Calculated properties

formula & system & theory & remark & result \\
\hline
cyclic surface species cyclo[CH$_{2}$CH$_{2}$CH$_{2}$CH$_{2}$CH$_{2}$] on the mixed aluminum/cobalt-terminated CoAl(110) face & - & r2SCAN+rVV10//rev-vdW-DF2 & the same calculation in rev-vdW-DF2 missed its lab check; the slab's lower magnetic state isn't used & surface binding energy of the adsorbate, E$_{b}$ (negative if bound) -0.63 eV; formation energy ΔE$_{f}$ with respect to gaseous CH$_{4}$ and H$_{2}$ 3.30 eV \\
half-monolayer (2×1) phase of O in triply coordinated sites on Mo(110) & surface Mo atom (bonded to O and 10 Mo, and to Cl of the adsorbate; 1.1 Å below the adsorbate-free surface's top heavy atom; one of 2 alike) beside reacted SiH2Cl2 (split into ClH2Si (on O) and Cl (on Mo)), adsorbate coverage of 0.89 per nm² & r2SCAN on r2SCAN+rVV10 geometries & other products may be lower & atoms-in-molecules (AIM) charge on Mo in the ground state 0.48 e; q$_{Bader}$(Mo) with the core hole (hole charge included) 0.04 e; range (max − min) of Mo 3d5/2 shifts over like atoms in the initial-state approximation 0.06 eV \\